DFT results

PtCo3Al4 (space group P4/mmm), +1.5% uniaxial strain along [110] by MVS => reflectance (589 nm) 48.66 %, 589 nm refractive index 2.362, extinction coefficient k at 589 nm 2.665, 193 nm refractive index 2.385, extinction coefficient k at 193 nm 2.123
Ba4Zn6TlInSn8 (space group I-42m, #121) by PET-OMat-S (machine-learned potential) => lowest zone-center optical phonon frequency (negative if imaginary) 38.18 cm-1
VZrS2Se2 (space group P-3m1, #164) by DFT-HSE06 => magnetic moment per atom 0.17 μB per atom
Hg2Zn3S3Te2 (space group R3m) by r²SCAN+rVV10 => theoretical smallest valence-to-conduction band gap at the same k-point 0.159 eV
Mg4PdZn2 (space group R-3m) by DFT-HSE06 => electronic DOS in a window of about ±0.2 eV centered on the Fermi energy 0.269 states/eV per atom
C6H12O6Re2S2 (space group P-1, #2), at 8 GPa by DFT-r2SCAN => theoretical energy gap 1.41 eV
V2Cu (space group Fmmm, #69) by DFT-r2SCAN => lattice parameter a 3.170 Å, cell length b 3.841 Å, c-axis lattice parameter 12.47 Å, mass density 7.237 g/cm³, mean nearest-neighbour distance 2.490 Å, minimum first-shell distance around V 2.490 Å
Ru5InAl4 (space group P4/mmm, #123), constrained to the Fe5InAl4 lattice by DFT-PBEsol => mean nearest-neighbour distance 2.520 Å, mean distance between the Ru site and its first-shell neighbors 2.607 Å
scheelite lutetium orthovanadate by DFT-r2SCAN => threshold energy for strong absorption (10 per micrometer) 3.451 eV, reflectance (589 nm) 18.36 %, 589 nm refractive index 2.499, extinction coefficient k at 589 nm 0.000, 193 nm refractive index 2.135
Ti2V2CN3 (space group Cmmm, #65) by GFN1-xTB (tight binding) => volume per atom 8.4 A^3/atom
Ca2PbO3 (space group P-3m1) by SevenNet-0+D3(BJ) (machine-learned potential) => lowest zone-center optical phonon frequency (negative if imaginary) 10.49 cm-1
Li14Mn2O9 (space group P-3, #147), under biaxial strain of +3% in the (0001) plane by AM05 => maximum spin magnetic moment on a single atom 4.148 μB
EuNi2Ga (space group P6_3/mmc, #194) by HISS => lowest zone-center optical phonon frequency (negative if imaginary) 37.19 cm-1
C10H8Br2Fe (space group P2_1, #4), at 3 GPa by PET-OMat-S+D3(BJ) (machine-learned potential) => lowest zone-center optical phonon frequency (negative if imaginary) 48.06 cm-1
Hf3PdO (space group Cmcm) by DFT-HSE06 => theoretical energy gap 0.00 eV
tetragonal calcium titanium oxide perovskite, +0.75% shear, axes [100] and [001] by DFT-PBEsol => E_strained − E_unstrained 0.223 meV per atom, τ_shear 0.832 GPa
SrAg2GeS3Se (space group P2, #3) by DFT-HSE06 => E_form -0.83 eV atom⁻¹
SnF4 (space group C2/c) by rVV10 => theoretical energy gap 2.29 eV
orthorhombic CsPbBr3 (space group Pnma), -1.6% uniaxial strain along [010] by DFT-HSE06 => theoretical energy gap 3.83 eV
LiHfIrSn (space group F-43m, #216) by DFT-PBEsol => elastic constant C44 111.2 GPa, Poisson's ratio (Voigt–Reuss–Hill average) 0.279, longitudinal sound velocity v_l (polycrystalline) 4.600 km/s, v_t (polycrystal) 2.545 km/s, θ_D from the mean sound velocity 333.2 K
SrAuAs (space group P-6m2), at 0.5 GPa by DFT-r2SCAN => electronic DOS in a window of about ±0.2 eV centered on the Fermi energy 0.055 states/eV per atom
Zn8SeTe7 (space group Pmm2, #25) by TPSSh => theoretical energy gap 1.81 eV
Pb7STe6 (space group C2/m, #12) by DFT-HSE06 => theoretical energy gap 1.06 eV
V3NbCo2 (space group P4/mmm, #123) by DFT-PBEsol => elastic constant C12 233.9 GPa, elastic constant C13 151.0 GPa, elastic constant C33 217.0 GPa, elastic constant C44 53.59 GPa, Poisson's ratio (Voigt–Reuss–Hill average) 0.440